DFT results

PBE+D3 predicts that LiHgB2 (space group No. 187) (at 6 GPa) has a mean atomic volume of 12.2 Å³ per atom.
DFT (PBE) gives Ca3HgCu2O6 (space group P2/m) a heat of formation of -1.61 eV per atom.
DFT (PBE) predicts that InGaAlP3 (space group No. 8) (-4.5% uniaxial strain parallel to [010]) has a reciprocal of the direction-averaged inverse hole effective mass of 0.251 m_e, a strain energy of 17.16 meV per atom and a longitudinal stress in uniaxial tension (+) or compression (−) of -5.470 GPa.
PET-MAD-S 1.6 (machine-learned potential) predicts that Y5Sb3 (space group No. 193) (+1% uniaxial strain parallel to [1-100]) has a mean atomic volume of 27.7 Å³ per atom.
PBEsol+D3(BJ) predicts that wurtzite aluminum phosphide (+2% uniaxial strain parallel to [1-100]) has a static dielectric constant κ of 10.6. Experimentally, unstrained AlP (F-43m) has a static permittivity of 9.83.
DFT (r2SCAN) gives NbZr4N5 (space group No. 71) a D_calc of 7.434 g/cm^3, a mean nearest-neighbour distance of 2.264 Å, an a-axis lattice constant of 3.218 Å, a unit-cell edge length b of 4.553 Å, a unit-cell parameter c of 16.09 Å and an average distance from the Nb site to its 6 nearest neighbors of 2.269 Å.
PBE+D4 predicts that In2AlP2As (space group No. 156) has a lowest zone-center optical phonon frequency (negative if imaginary) of 43.33 cm^-1.
PBE+U gives ordered GdGa1.5Al3.5 (space group No. 182) a magnetization M of 0.00 μB per atom.